vdW-DF-cx predicts that the (0 1 0) surface plane of NbTi3 (space group Amm2, #38) (4.7 Å film) (remark: doubtful: it includes the strain energy of another functional's geometry) has a surface formation energy of 2.25 J/m².

r2SCAN+SOC gives the (11-20) surface plane of Mo2WTaP4 (space group P3m1, #156) (8.1 Å film) (remark: doubtful: it includes the strain energy of another functional's geometry) a surface formation energy of 2.56 J/m².